Calculated properties

| Crystal | Space group | System | Functional | Result |
|---|---|---|---|---|
| ordered Sc0.2Al0.4Ga0.4N | R3m | - | DFT-PBEsol | ΔHf -1.10 eV/atom |
| Rb2CdZrO4 | I-4 | - | DFT-r2SCAN | electron effective mass 0.54 m_e |
| LuH2S2Cl | P21/m | - | DFT-PBEsol | ΔHf -1.17 eV/atom |
| ordered In0.25Ga0.75P0.75As0.25 | R3m | in the InGa3P3Sb lattice | HISS | theoretical E_gap 1.71 eV |
| In3Al3P2As4 | P3m1 | - | rMS-RPBEl | electron effective mass 0.07 m_e |
| BaMgPt2In | I-4m2 | - | PET-MAD-S 1.6 (machine-learned potential) | bulk modulus K 74 GPa |
| AlGaSe5 | I-4 | P = 2 GPa | PBEsol+D3(BJ) | total (electronic + ionic) dielectric constant 21.7 |
| CaO2 | Immm | - | HISS | volume 12.6 Å^3/atom |